MoW<sub>2</sub>NbS<sub>8</sub> [#156], neutral S-site vacancy (V<sub>S</sub>) (site 7 of 8), 36-atom cell / r2SCAN+D3(BJ) / average nearest-neighbor outward relaxation at the defect site 0.007 angstrom / maximum host-atom displacement 0.087 angstrom
TaTiSi<sub>4</sub> [#22], neutral Ta-on-Ti antisite (Ta<sub>Ti</sub>), 36-atom cell / DFT (PBE) / average nearest-neighbor outward relaxation at the defect site 0.016 angstrom / maximum host-atom displacement 0.043 angstrom
ordered Ge<sub>0.125</sub>Si<sub>0.875</sub> [#146], neutral Si-site vacancy (V<sub>Si</sub>) (site 3 of 3), 32-atom cell / DFT (PBEsol) / average nearest-neighbor outward relaxation at the defect site -0.412 angstrom / maximum host-atom displacement 1.047 angstrom
ZrHfAl<sub>4</sub>C<sub>5</sub> [#160], neutral Al-site vacancy (V<sub>Al</sub>) (site 3 of 4), 33-atom cell / DFT (PBE) / average nearest-neighbor outward relaxation at the defect site 0.037 angstrom / maximum host-atom displacement 0.137 angstrom
beta-germanium(IV) nitride, neutral Ge-site vacancy (V<sub>Ge</sub>), 28-atom cell / DFT (PBEsol) / average nearest-neighbor outward relaxation at the defect site 0.008 angstrom / maximum host-atom displacement 0.260 angstrom
LiCl [R-3m], neutral Cl vacancy, under +1% of biaxial strain in the (111) plane, 32-atom cell / DFT (PBEsol) / average nearest-neighbor outward relaxation at the defect site -0.018 angstrom / maximum host-atom displacement 0.018 angstrom
AlGa<sub>2</sub>As<sub>2</sub>Sb [#44], neutral As-site vacancy (V<sub>As</sub>) (next to 4 Ga), 30-atom cell / DFT (PBE) / average nearest-neighbor outward relaxation at the defect site -0.108 angstrom / maximum host-atom displacement 0.561 angstrom
AlB<sub>5</sub>N<sub>6</sub> [#146], neutral N-site vacancy (V<sub>N</sub>) (site 1 of 4), 48-atom cell / DFT (PBEsol) / average nearest-neighbor outward relaxation at the defect site 0.142 angstrom / maximum host-atom displacement 0.163 angstrom
InAlO3 [R3c], neutral O vacancy, 40-atom cell / r2SCAN meta-GGA / average nearest-neighbor outward relaxation at the defect site -0.027 angstrom / maximum host-atom displacement 0.408 angstrom
cubic spinel zinc thioaluminate, neutral Al-site vacancy (V<sub>Al</sub>), 28-atom cell / DFT (PBE) / average nearest-neighbor outward relaxation at the defect site 0.099 angstrom / maximum host-atom displacement 0.205 angstrom
ordered Sb<sub>2</sub>Se<sub>1.5</sub>Te<sub>1.5</sub> [#2], neutral Sb-site vacancy (V<sub>Sb</sub>) (next to 2 Se and 4 Te), 30-atom cell / DFT (PBEsol) / average nearest-neighbor outward relaxation at the defect site -0.040 angstrom / maximum host-atom displacement 0.238 angstrom
rock-salt lead(II) telluride, neutral Te-site vacancy (V<sub>Te</sub>), 32-atom cell / DFT (PBE) / average nearest-neighbor outward relaxation at the defect site -0.123 angstrom / maximum host-atom displacement 0.562 angstrom
Hf<sub>3</sub>C<sub>2</sub>N [#139], neutral C-site vacancy (V<sub>C</sub>), 30-atom cell / DFT (PBEsol) / average nearest-neighbor outward relaxation at the defect site 0.078 angstrom / maximum host-atom displacement 0.106 angstrom
Bi<sub>2</sub>YLi<sub>3</sub> [#164], neutral Li-site vacancy (V<sub>Li</sub>) (14-fold site), 36-atom cell / DFT (PBE) / average nearest-neighbor outward relaxation at the defect site -0.038 angstrom / maximum host-atom displacement 0.155 angstrom
HfZrNb2O8 [Pmm2], neutral Nb vacancy, 24-atom cell / DFT (PBEsol) / average nearest-neighbor outward relaxation at the defect site 0.240 angstrom / maximum host-atom displacement 0.533 angstrom
NbTaS<sub>2</sub>Se<sub>2</sub> [#187], neutral Se-site vacancy (V<sub>Se</sub>), 24-atom cell / PBE+D3(BJ) / average nearest-neighbor outward relaxation at the defect site 0.201 angstrom / maximum host-atom displacement 0.385 angstrom
ordered Sn<sub>0.25</sub>Si<sub>0.25</sub>Ge<sub>0.5</sub> [#160], neutral Ge-site vacancy (V<sub>Ge</sub>) (next to 1 Si and 3 Sn), 28-atom cell / DFT (PBEsol) / average nearest-neighbor outward relaxation at the defect site -0.453 angstrom / maximum host-atom displacement 0.527 angstrom
SiO<sub>2</sub> (silicon dioxide) [#119], neutral O-site vacancy (V<sub>O</sub>) (site 1 of 3), 30-atom cell / DFT (PBEsol) / average nearest-neighbor outward relaxation at the defect site -0.198 angstrom / maximum host-atom displacement 0.254 angstrom
anticotunnite sodium sulphide, neutral Na-site vacancy (V<sub>Na</sub>) (4-fold site), 24-atom cell / DFT (PBEsol) / average nearest-neighbor outward relaxation at the defect site 0.091 angstrom / maximum host-atom displacement 0.322 angstrom
ordered Sc<sub>0.75</sub>In<sub>0.25</sub>N [#166], neutral N-site vacancy (V<sub>N</sub>) (next to 6 Sc), 32-atom cell / DFT (PBEsol) / average nearest-neighbor outward relaxation at the defect site 0.070 angstrom / maximum host-atom displacement 0.071 angstrom
ordered Hf<sub>0.5</sub>Ti<sub>0.5</sub>O<sub>2</sub> [#11], neutral Ti-site vacancy (V<sub>Ti</sub>), 24-atom cell / DFT (PBEsol) / average nearest-neighbor outward relaxation at the defect site 0.199 angstrom / maximum host-atom displacement 1.154 angstrom
WNbS<sub>2</sub>Se<sub>2</sub> [#187], neutral S-site vacancy (V<sub>S</sub>), 24-atom cell / PBE+D3(BJ) / average nearest-neighbor outward relaxation at the defect site -0.024 angstrom / maximum host-atom displacement 0.036 angstrom
ReTiSi [#189], neutral Si-site vacancy (V<sub>Si</sub>) (6-fold site), 27-atom cell / r2SCAN meta-GGA / average nearest-neighbor outward relaxation at the defect site -0.073 angstrom / maximum host-atom displacement 0.165 angstrom
NbWS3Se [P3m1], neutral Nb vacancy, 24-atom cell / rev-vdW-DF2 / average nearest-neighbor outward relaxation at the defect site 0.050 angstrom / maximum host-atom displacement 0.068 angstrom
rock-salt manganese monoxide, neutral O-site vacancy (V<sub>O</sub>), 32-atom cell / DFT (PBEsol) (remark: not the ground state) / average nearest-neighbor outward relaxation at the defect site -0.086 angstrom / maximum host-atom displacement 0.086 angstrom
Sn<sub>3</sub>Zr<sub>3</sub>N<sub>8</sub> [#166], neutral Zr-site vacancy (V<sub>Zr</sub>) (6-fold site), 28-atom cell / r2SCAN meta-GGA / average nearest-neighbor outward relaxation at the defect site 0.128 angstrom / maximum host-atom displacement 0.132 angstrom
TaNbTi<sub>2</sub>Si<sub>4</sub> [#47], neutral Ta-site vacancy (V<sub>Ta</sub>), 32-atom cell / DFT (PBE) / average nearest-neighbor outward relaxation at the defect site -0.119 angstrom / maximum host-atom displacement 0.280 angstrom
RuAsP [Pmn21], neutral As vacancy, 24-atom cell / DFT (PBEsol) / average nearest-neighbor outward relaxation at the defect site 0.152 angstrom / maximum host-atom displacement 0.304 angstrom
Cd<sub>2</sub>BaP<sub>2</sub> [#164], neutral Cd-on-P antisite (Cd<sub>P</sub>), 30-atom cell / r2SCAN meta-GGA / average nearest-neighbor outward relaxation at the defect site 0.098 angstrom / maximum host-atom displacement 0.120 angstrom
NiCdO<sub>2</sub> [#166], neutral Ni-site vacancy (V<sub>Ni</sub>), 28-atom cell / DFT (PBEsol) / average nearest-neighbor outward relaxation at the defect site 0.277 angstrom / maximum host-atom displacement 0.292 angstrom
TaNb4CN4 [P3m1], neutral N vacancy (site 2 of 4), 40-atom cell / DFT (PBE) / average nearest-neighbor outward relaxation at the defect site 0.021 angstrom / maximum host-atom displacement 0.022 angstrom
FeRbTe<sub>2</sub> [#15], neutral Rb-site vacancy (V<sub>Rb</sub>), 32-atom cell / DFT (PBE) / average nearest-neighbor outward relaxation at the defect site 0.048 angstrom / maximum host-atom displacement 0.226 angstrom